DFT results

r2SCAN gives oxygen vacancy occupied by one hydrogen atom in low-density amorphous InGaZnO4 (ρ = 4.75 g/cm³) (defect charge -1, H lying 2.50 Å from the closest O and bound to Ga at 1.59 and 2.18 Å and to In at 2.37 Å) (remark: a learned potential made the glass; this method's wavenumbers just missed their lab check) a highest harmonic vibrational frequency of H of 1787 1/cm and a Bader atomic charge of H of -0.47 e.
r2SCAN predicts that interstitial hydrogen in amorphous indium gallium zinc oxide (In:Ga:Zn = 5:1:6) (defect charge -1, H lying 2.44 Å from the closest O and bound to Zn at 1.86 Å and to In at 1.98 and 2.23 Å) (remark: a learned potential made the glass; this method's wavenumbers just missed their lab check) has a highest harmonic vibrational frequency of H of 1273 1/cm and a Bader atomic charge of H of -0.48 e.
r2SCAN gives V_OH defect (one H inside an O vacancy) in a-In-Ga-Zn-O with In:Ga:Zn = 5:1:3 (q = -1, H–Zn = 1.67 Å, H–In = 2.11 Å, nearest O at 2.63 Å from H) (remark: a learned potential made the glass; this method's wavenumbers just missed their lab check) a highest harmonic vibrational frequency of H of 1375 1/cm and a Bader atomic charge of H of -0.47 e.
r2SCAN predicts that interstitial hydrogen in amorphous indium gallium zinc oxide (In:Ga:Zn = 3:1:2) (-1 charge state, H–In bond length 1.74 Å, shortest H···O distance 2.88 Å) (remark: a learned potential made the glass; this method's wavenumbers just missed their lab check) has a highest harmonic vibrational frequency of H of 1706 1/cm and a Bader atomic charge of H of -0.36 e.
r2SCAN gives the V_O+H complex in a-GaZnO with Ga:Zn = 1:2 (q = -1, H–Ga = 1.62 Å, H–Zn = 1.94 Å, nearest O at 2.70 Å from H) (remark: a learned potential made the glass; this method's wavenumbers just missed their lab check) a highest harmonic vibrational frequency of H of 1636 1/cm and a Bader atomic charge of H of -0.46 e.
r2SCAN gives the V_O+H complex in a-InGaO with In:Ga = 1:5 (-1 charge state, H–Ga bond length 1.53 Å, shortest H···O distance 2.56 Å) (remark: a learned potential made the glass; this method's wavenumbers just missed their lab check) a highest harmonic vibrational frequency of H of 2049 1/cm and a Bader atomic charge of H of -0.39 e.
r2SCAN gives interstitial hydrogen in amorphous indium gallium zinc oxide (In:Ga:Zn = 10:1:1) (-1 charge state, H–In bond length 1.76 Å, shortest H···O distance 2.68 Å) (remark: a learned potential made the glass; this method's wavenumbers just missed their lab check) a highest harmonic vibrational frequency of H of 1643 1/cm and a Bader atomic charge of H of -0.39 e.
r2SCAN predicts that the V_O+H complex in a-InZnO with In:Zn = 1:3 (H attached to Zn (1.67 Å) and a second Zn (1.68 Å), 2.88 Å from the closest O, charge state q = +1) (remark: a learned potential made the glass; this method's wavenumbers just missed their lab check) has a highest harmonic vibrational frequency of H of 1481 1/cm and a Bader atomic charge of H of -0.44 e.
r2SCAN gives hydrogen interstitial (H_i) in amorphous Ga-Zn oxide with Ga:Zn = 5:1 (-1 charge state, H–Ga bond length 1.55 Å, shortest H···O distance 2.36 Å) (remark: a learned potential made the glass; this method's wavenumbers just missed their lab check) a highest harmonic vibrational frequency of H of 1917 1/cm and a Bader atomic charge of H of -0.40 e.
r2SCAN predicts that interstitial hydrogen in amorphous indium gallium zinc oxide (In:Ga:Zn = 1:3:2) (q = -1, H–Ga = 1.65 Å, H–Zn = 2.05 Å, nearest O at 2.65 Å from H) (remark: a learned potential made the glass; this method's wavenumbers just missed their lab check) has a highest harmonic vibrational frequency of H of 1549 1/cm and a Bader atomic charge of H of -0.48 e.
r2SCAN gives V_OH defect (one H inside an O vacancy) in a-In-Ga-Zn-O with In:Ga:Zn = 2:1:3 (H attached to In (1.97 Å) and a second In (2.04 Å), 2.52 Å from the closest O, charge state q = +1) (remark: a learned potential made the glass; this method's wavenumbers just missed their lab check) a highest harmonic vibrational frequency of H of 1221 1/cm and a Bader atomic charge of H of -0.50 e.
r2SCAN gives hydrogen interstitial (H_i) in amorphous In-Ga oxide with In:Ga = 1:2 (-1 charge state, H–Ga bond length 1.52 Å, shortest H···O distance 2.38 Å) (remark: a learned potential made the glass; this method's wavenumbers just missed their lab check) a highest harmonic vibrational frequency of H of 2101 1/cm and a Bader atomic charge of H of -0.35 e.
r2SCAN predicts that an O vacancy holding one H in amorphous Ga2O3 (charge +1, with H bonded to Ga at 1.54 Å, and 2.81 Å from the nearest O) (remark: a learned potential made the glass; this method's wavenumbers just missed their lab check) has a highest harmonic vibrational frequency of H of 1995 1/cm and a Bader atomic charge of H of -0.37 e.
r2SCAN gives V_OH defect (one H inside an O vacancy) in a-In-Ga-Zn-O with In:Ga:Zn = 2:3:1 (-1 charge state, H–Ga bond length 1.54 Å, shortest H···O distance 2.48 Å) (remark: a learned potential made the glass; this method's wavenumbers just missed their lab check) a highest harmonic vibrational frequency of H of 2010 1/cm and a Bader atomic charge of H of -0.42 e.
r2SCAN predicts that V_OH defect (one H inside an O vacancy) in a-In-Ga-Zn-O with In:Ga:Zn = 4:1:1 (q = -1, H–Zn = 1.60 Å, H–In = 1.83 Å, nearest O at 2.29 Å from H) (remark: a learned potential made the glass; this method's wavenumbers just missed their lab check) has a highest harmonic vibrational frequency of H of 1731 1/cm and a Bader atomic charge of H of -0.37 e.
r2SCAN predicts that interstitial hydrogen in amorphous indium gallium zinc oxide (In:Ga:Zn = 3:2:1) (q = -1, H–In = 1.79 Å, H–Ga = 1.91 Å, nearest O at 2.29 Å from H) (remark: a learned potential made the glass; this method's wavenumbers just missed their lab check) has a highest harmonic vibrational frequency of H of 1588 1/cm and a Bader atomic charge of H of -0.44 e.
r2SCAN predicts that an O vacancy holding one H in amorphous In-Ga-Zn oxide (In:Ga:Zn = 1:4:1) (charge +1, with H bonded to Ga at 1.71 Å, In at 1.87 Å, and 2.66 Å from the nearest O) (remark: a learned potential made the glass; this method's wavenumbers just missed their lab check) has a highest harmonic vibrational frequency of H of 1669 1/cm and a Bader atomic charge of H of -0.47 e.
r2SCAN gives the V_O+H complex in a-GaZnO with Ga:Zn = 1:1 (H attached to Zn (1.63 Å) and a second Zn (1.74 Å), 2.55 Å from the closest O, charge state q = -1) (remark: a learned potential made the glass; this method's wavenumbers just missed their lab check) a highest harmonic vibrational frequency of H of 1666 1/cm and a Bader atomic charge of H of -0.45 e.
r2SCAN predicts that an O vacancy holding one H in amorphous In-Zn oxide (In:Zn = 1:2) (charge -1, with H bonded to Zn at 1.60 Å, Zn at 1.69 Å, and 2.65 Å from the nearest O) (remark: a learned potential made the glass; this method's wavenumbers just missed their lab check) has a highest harmonic vibrational frequency of H of 1667 1/cm and a Bader atomic charge of H of -0.45 e.
r2SCAN predicts that interstitial H in amorphous In-Ga-Zn oxide (In:Ga:Zn = 4:2:3) (charge -1, with H bonded to In at 1.74 Å, In at 2.38 Å, and 2.38 Å from the nearest O) (remark: a learned potential made the glass; this method's wavenumbers just missed their lab check) has a highest harmonic vibrational frequency of H of 1725 1/cm and a Bader atomic charge of H of -0.39 e.
r2SCAN gives one H trapped in an O vacancy in amorphous In2O3 (charge state +1, H–In bond lengths 1.88, 2.35 and 2.42 Å, nearest H–O distance 2.86 Å) (remark: a learned potential made the glass; this method's wavenumbers just missed their lab check) a highest harmonic vibrational frequency of H of 1215 1/cm and a Bader atomic charge of H of -0.46 e.
r2SCAN predicts that hydrogen interstitial (H_i) in amorphous Ga-Zn oxide with Ga:Zn = 1:5 (H attached to Zn (1.68 Å) and a second Zn (1.78 Å), 2.67 Å from the closest O, charge state q = -1) (remark: a learned potential made the glass; this method's wavenumbers just missed their lab check) has a highest harmonic vibrational frequency of H of 1343 1/cm and a Bader atomic charge of H of -0.43 e.
r2SCAN gives interstitial hydrogen in amorphous indium gallium zinc oxide (In:Ga:Zn = 2:1:2) (-1 charge state, H–Zn bond length 1.57 Å, shortest H···O distance 2.74 Å) (remark: a learned potential made the glass; this method's wavenumbers just missed their lab check) a highest harmonic vibrational frequency of H of 1680 1/cm and a Bader atomic charge of H of -0.38 e.
r2SCAN gives an O vacancy holding one H in amorphous In-Zn oxide (In:Zn = 5:1) (charge -1, with H bonded to Zn at 1.75 Å, In at 2.06 Å, In at 2.13 Å, In at 2.30 Å, and 2.41 Å from the nearest O) (remark: a learned potential made the glass; this method's wavenumbers just missed their lab check) a highest harmonic vibrational frequency of H of 1176 1/cm and a Bader atomic charge of H of -0.51 e.